Simulation summary

With r2SCAN on PBEsol geometries, we obtain for randomly placed Cl atoms on Al sites in Ru2Al3 in I4/mmm (6.0 per 100 lattice sites, or 10% of the Al sites) a DOS at EF of 0.20 states/(eV atom). With PBEsol on rescaled r2SCAN geometries, we obtain for a free-standing 2.95 nm thick (110) film of TiAl in P4/mmm (indices of the four-atom cell, 21 atomic layers, both faces Al-terminated) (remark: functionals differ widely on its moments) a DOS at EF of 0.875 states/(eV atom). Calculations on a free-standing 0.94 nm diameter [100] nanowire of PtAl2 in Fm-3m (24 atoms per repeat, as Al16Pt8) with RPBE on rescaled r2SCAN geometries yield a DOS at EF of 0.378 states/(eV atom). Calculations on a free-standing (100) nanofilm (thickness 0.45 nm) of cubic Os-Al compound OsAl in Pm-3m, cubic (3-layer slab, Al-terminated on both sides) with r²SCAN (remark: the relaxation wasn't fully converged; magnetic here, unlike the bulk, perhaps spuriously) yield a DOS at EF of 0.398 states/(eV atom). Calculations on a suspended 0.75 nm diameter [001]-oriented nanowire of tetragonal Al-Ti compound Al3Ti in I4/mmm, tetragonal (D0₂₂ structure, 24 atoms per repeat, Al18Ti6) with RPBE on rescaled r2SCAN geometries (remark: partly reconstructed from the ideal cut) yield a DOS at EF of 0.535 states/(eV atom). With PBEsol on rescaled r2SCAN geometries, we obtain for a suspended 0.47 nm diameter [010]-oriented nanowire of orthorhombic palladium silicide PdSi in Pnma, orthorhombic (Pd2Si2 per period, 4 atoms in total) a smeared DOS at EF (Fermi level inside the gap) of 0.0907 states/(eV atom). With RPBE on rescaled PBEsol geometries, we obtain for a free-standing 0.52 nm thick (100) film of Ni in Fm-3m (3 atomic layers) a DOS at EF of 1.78 states/(eV atom). With PBEsol + non-self-consistent spin-orbit coupling on rescaled r2SCAN geometries, we obtain for a free-standing (10-10) nanofilm (thickness 0.44 nm) of trigonal tantalum nitride Ta2N in P-3m1, trigonal (5 atomic planes thick, tantalum outermost on each side, initially 0.89 Å from the tantalum plane beneath) a DOS at EF of 1.36 states/(eV atom). Calculations on randomly distributed Si_Co substitutional defects in orthorhombic cobalt silicide Co2Si in Pnma, orthorhombic (defect concentration 5% on the Co sublattice, 3.1 per 100 sites overall, FM starting configuration) with PBEsol (remark: any ferromagnetism of this host is weak, and may not be real) yield a DOS at EF of 0.76 states/(eV atom). With LDA on PBEsol geometries, we obtain for randomly distributed Ru_W substitutional defects in cubic W in Im-3m, cubic (3.0 defects per 100 lattice sites) a DOS at EF of 0.60 states/(eV atom). Calculations on a free-standing 1.11 nm thick (001) film of NiSi in Pnma (16 atomic layers, both faces Si-terminated and cut 0.59 Å above the next Ni layer, with 5.9 N atoms/nm² adsorbed in an ordered layer on the top face) with r²SCAN yield a DOS(EF) normalised by the number of atoms in the conductor of 0.440 states/(eV atom). Calculations on a suspended 0.48 nm diameter [110]-oriented nanowire of cubic osmium silicide OsSi in Pm-3m, cubic (Os3Si3 per period, 6 atoms in total) with PBEsol on rescaled r2SCAN geometries (remark: partly reconstructed from the ideal cut) yield a smeared DOS at EF (Fermi level inside the gap) of 0.309 states/(eV atom). With PBEsol + non-self-consistent spin-orbit coupling on rescaled r2SCAN geometries, we obtain for a free-standing (001) nanofilm (thickness 0.59 nm) of tetragonal tantalum arsenide TaAs in I41md, tetragonal (asymmetric slab of 4 atomic layers, ordered H adlayer (8.4 atoms/nm²) on the Ta-terminated top surface) (remark: functionals differ widely on its moments; run without spin, though it may be magnetic) a DOS(EF) normalised by the number of atoms in the conductor of 0.964 states/(eV atom). Calculations on randomly distributed Mo_Al substitutional defects in cubic Al in Fm-3m, cubic (5.8 defects per 100 lattice sites) with LDA on PBEsol geometries yield a DOS at EF of 0.41 states/(eV atom). Calculations on randomly placed Nb atoms on Sc sites in Al3Sc in Pm-3m (5.8 per 100 lattice sites, or 23% of the Sc sites) with r2SCAN on PBEsol geometries yield a DOS at EF of 0.33 states/(eV atom). Calculations on a free-standing (0001) nanofilm (thickness 0.72 nm) of hexagonal tantalum nitride TaN in P-6m2, hexagonal (5 atomic planes, Ta termination on each side, ordered F adsorption on the top surface at 6.7 atoms nm⁻²) with PBEsol + non-self-consistent spin-orbit coupling on rescaled r2SCAN geometries (remark: functionals differ widely on its moments) yield a DOS(EF) normalised by the number of atoms in the conductor of 0.297 states/(eV atom). Calculations on a free-standing (001) nanofilm (thickness 0.73 nm) of orthorhombic zirconium silicide ZrSi2 in Cmcm, orthorhombic (4-layer slab) with r²SCAN yield a DOS at EF of 0.377 states/(eV atom). With r2SCAN on PBEsol geometries, we obtain for randomly distributed Nb_Ru substitutional defects in hexagonal Ru in P63/mmc, hexagonal (6.2 defects per 100 lattice sites) a DOS at EF of 0.77 states/(eV atom). With r2SCAN on PBEsol geometries, we obtain for randomly distributed S_Cu substitutional defects in cubic Cu in Fm-3m, cubic (2.9 defects per 100 lattice sites) a DOS at EF of 0.28 states/(eV atom). Calculations on randomly distributed Ag_Ta substitutional defects in cubic Ta in Im-3m, cubic (3.0 defects per 100 lattice sites) with PBEsol yield a DOS at EF of 1.1 states/(eV atom). Calculations on a free-standing (10-11) nanofilm (thickness 2.9 nm) of hexagonal Ti in P63/mmc, hexagonal (26 atomic layers, Ti termination top and bottom, bulk-truncated d12 = 0.37 Å) with RPBE on rescaled r2SCAN geometries (remark: functionals differ widely on its moments) yield a DOS at EF of 0.974 states/(eV atom). Calculations on a free-standing 2.93 nm thick (100) film of HfN in Fm-3m (13 atomic layers) with r²SCAN yield a DOS at EF of 0.289 states/(eV atom). Calculations on a suspended 0.63 nm diameter [110]-oriented nanowire of tetragonal Os-Al compound Os2Al3 in I4/mmm, tetragonal (Al6Os4 per period, 10 atoms in total) with RPBE on rescaled r2SCAN geometries (remark: functionals differ widely on its moments) yield a DOS at EF of 0.707 states/(eV atom). With PBEsol, we obtain for a free-standing (111) nanofilm (thickness 1.13 nm) of cubic Pt in Fm-3m, cubic (5 atomic layers thick, top surface covered by an ordered chlorine overlayer at 7.5 atoms nm⁻²) a DOS(EF) normalised by the number of atoms in the conductor of 2.21 states/(eV atom). With PBEsol, we obtain for randomly distributed P_Al substitutional defects in tetragonal Cu-Al compound CuAl2 in I4/mcm, tetragonal (Al-site fraction 18%, overall site fraction 11.9/100) (remark: many defects may have changed form on relaxing; not fully relaxed) a DOS at EF of 0.29 states/(eV atom). With PBEsol on rescaled r2SCAN geometries, we obtain for a free-standing (101) nanofilm (thickness 0.83 nm) of tetragonal Al-Zr compound Al3Zr in I4/mmm, tetragonal (D0_23 structure, 17-layer slab, both surfaces Al-terminated, cut plane 0.49 Å above the next Al layer) a DOS at EF of 0.637 states/(eV atom). Calculations on a free-standing (010) nanofilm (thickness 1.24 nm) of orthorhombic titanium silicide TiSi2 in Fddd, orthorhombic (18-atomic-layer slab, a shortest and c longest, Si termination on both sides, each cut 0.72 Å above the next Ti plane, ordered H overlayer adsorbed on the top side at a coverage of 4.9 atoms nm⁻²) with r²SCAN yield a DOS(EF) normalised by the number of atoms in the conductor of 0.426 states/(eV atom). With r²SCAN, we obtain for a free-standing 3.9 nm thick (100) film of PtAl in P213 (32 atomic layers, both faces Al/Pt-terminated and cut 0.92 Å above the next Al/Pt layer) a DOS at EF of 0.124 states/(eV atom). Calculations on a free-standing (0001) nanofilm (thickness 0.71 nm) of hexagonal tungsten carbide WC in P-6m2, hexagonal (5 atomic planes, W termination on each side, ordered N adsorption on the top surface at 6.8 atoms nm⁻²) with RPBE on rescaled r2SCAN geometries yield a DOS(EF) normalised by the number of atoms in the conductor of 0.351 states/(eV atom). Calculations on a free-standing 1.14 nm thick (001) film of TaP in I41md (8 atomic layers, unlike faces with the top one Ta-terminated, with 9 H atoms/nm² adsorbed in an ordered layer on the top face) with r²SCAN yield a DOS(EF) normalised by the number of atoms in the conductor of 0.402 states/(eV atom). With RPBE on rescaled r2SCAN geometries, we obtain for a suspended 0.93 nm diameter [100]-oriented nanowire of tetragonal molybdenum nitride Mo2N in I41/amd, tetragonal (Mo16N8 per period, 24 atoms in total) a DOS at EF of 0.591 states/(eV atom). With PBEsol on rescaled r2SCAN geometries, we obtain for a free-standing (100) nanofilm (thickness 2.29 nm) of cubic zirconium nitride ZrN in Fm-3m, cubic (10-layer slab) a DOS at EF of 0.329 states/(eV atom).